{"compound": "YCu2GaAl", "space_group": "No. 129", "method": "r²SCAN", "ρλ along the worst axis [×10⁻¹⁶ Ω m²]": 12.2}
{"compound": "Y4AuC2Sb", "space_group": "No. 187", "method": "r²SCAN", "ρλ along the worst axis [×10⁻¹⁶ Ω m²]": 118}
{"compound": "Ca4GaBi", "space_group": "No. 15", "method": "r²SCAN", "ρλ along the worst axis [×10⁻¹⁶ Ω m²]": 320, "transport spin polarization [%]": 2}
{"compound": "Li2RhSi2", "space_group": "No. 166", "method": "r²SCAN", "ρλ along the worst axis [×10⁻¹⁶ Ω m²]": 14.9}
{"compound": "GdCoGa5", "space_group": "No. 123", "method": "r²SCAN", "ρλ along the worst axis [×10⁻¹⁶ Ω m²]": 28.6}
{"compound": "Ti2TaNb8", "space_group": "No. 12", "method": "r²SCAN", "ρλ along the worst axis [×10⁻¹⁶ Ω m²]": 8.91}
{"compound": "HfNi2Al5", "space_group": "No. 139", "method": "r²SCAN", "ρλ along the worst axis [×10⁻¹⁶ Ω m²]": 33.6}
{"compound": "Ag2ZnAl", "space_group": "No. 25", "method": "r²SCAN", "ρλ along the worst axis [×10⁻¹⁶ Ω m²]": 11.5}
{"compound": "Mg2Pd2Pt3", "space_group": "No. 12", "method": "r²SCAN", "ρλ along the worst axis [×10⁻¹⁶ Ω m²]": 19.2}
{"compound": "Ba2Fe2Ge2N", "space_group": "No. 12", "method": "r²SCAN", "ρλ along the worst axis [×10⁻¹⁶ Ω m²]": 109}
{"compound": "LaPdBi2", "space_group": "No. 139", "method": "r2SCAN+rVV10", "ρλ along the worst axis [×10⁻¹⁶ Ω m²]": 31.3}
{"compound": "Ca5Zn2Al", "space_group": "I4/mcm", "method": "r²SCAN", "ρλ along the worst axis [×10⁻¹⁶ Ω m²]": 32.4, "transport spin polarization [%]": 27}
{"compound": "La2GeTe", "space_group": "R-3m", "method": "r2SCAN+rVV10", "ρλ along the worst axis [×10⁻¹⁶ Ω m²]": 288}
{"compound": "Zr2NiC", "space_group": "No. 63", "method": "r²SCAN", "ρλ along the worst axis [×10⁻¹⁶ Ω m²]": 36.9}
{"compound": "CoRu7", "space_group": "No. 187", "method": "r²SCAN", "ρλ along the worst axis [×10⁻¹⁶ Ω m²]": 8.39}
{"compound": "Cr2ZrTaO8", "space_group": "Cmmm", "method": "r2SCAN+U", "ρλ along the worst axis [×10⁻¹⁶ Ω m²]": 47.4, "transport spin polarization [%]": 100}
{"compound": "SrLa4Zn5", "space_group": "No. 123", "method": "r²SCAN", "ρλ along the worst axis [×10⁻¹⁶ Ω m²]": 28.3, "transport spin polarization [%]": 0.0}
{"compound": "Mo2CrIr5", "space_group": "No. 38", "method": "r²SCAN", "ρλ along the worst axis [×10⁻¹⁶ Ω m²]": 25.9}
{"compound": "AgSn2Se4", "space_group": "I-4", "method": "r2SCAN+rVV10", "ρλ along the worst axis [×10⁻¹⁶ Ω m²]": 419}
{"compound": "Co3NiAl4", "space_group": "No. 123", "method": "r²SCAN", "ρλ along the worst axis [×10⁻¹⁶ Ω m²]": 17.4}
{"compound": "V3C2As", "space_group": "No. 194", "method": "r²SCAN", "ρλ along the worst axis [×10⁻¹⁶ Ω m²]": 12.8, "transport spin polarization [%]": 5}
{"compound": "BaPdSn2", "space_group": "No. 166", "method": "r²SCAN", "ρλ along the worst axis [×10⁻¹⁶ Ω m²]": 41.1}
{"compound": "ScMnGe", "space_group": "No. 62", "method": "r²SCAN", "ρλ along the worst axis [×10⁻¹⁶ Ω m²]": 58.1}
{"compound": "ordered Mg0.5Zn0.5Ga", "space_group": "No. 63", "method": "r²SCAN", "ρλ along the worst axis [×10⁻¹⁶ Ω m²]": 16.1}